DFT results

formula & symmetry & theory & lattice constant a [Å] & lattice constant c [Å] & density [g/cm³] & mean distance to the nearest neighbour [Å] \\
\hline
Sc$_{3}$Cu$_{3}$SeS$_{5}$ & P31m & HSE06 & 6.545 & 6.114 & 4.135 & 2.367 \\